Calculated properties

* tetragonal CdZnTe₂(001) [zincblende (100)]/cubic InAs(100), fit 3: r2SCAN+rVV10 (remark: not checked against measurements) valence offset (film less substrate) 0.18 eV
* cubic ZnAl₂O₄(100)/orthorhombic K₂PtS₂(011): r2SCAN+rVV10 with HSE06 band edges (remark: this method missed its lab check) valence offset (film less substrate) -2.92 eV, conduction offset (film less substrate) 0.73 eV
* Pm-3m SrTiO3(100) on F-43m InP(100): r2SCAN+rVV10 with HSE06 band edges valence offset (film less substrate) -0.93 eV, conduction offset (film less substrate) 1.02 eV
* orthorhombic ZnAs(100)/bixbyite Lu₂O₃(100): r2SCAN+rVV10 with HSE06 band edges valence offset (film less substrate) 3.62 eV, conduction offset (film less substrate) -1.18 eV
* cubic C(100)/rock-salt NiO(100): r2SCAN+rVV10 with HSE06 band edges valence offset (film less substrate) 0.31 eV, conduction offset (film less substrate) 1.00 eV
* hexagonal MoS₂(0001)/orthorhombic Si₂N₂O(100): r2SCAN+rVV10 with HSE06 band edges valence offset (film less substrate) 2.32 eV, conduction offset (film less substrate) -2.89 eV
* rhombohedral Bi₂Te₃(0001)/rhombohedral Ga₂O₃(0001): r2SCAN+rVV10 with HSE06 band edges valence offset (film less substrate) 2.06 eV, conduction offset (film less substrate) -2.49 eV
* R-3m TlBiS2(0001) on Fm-3m PbTe(111): r2SCAN+rVV10 with HSE06 band edges (remark: this method missed its lab check) valence offset (film less substrate) -0.12 eV, conduction offset (film less substrate) -0.08 eV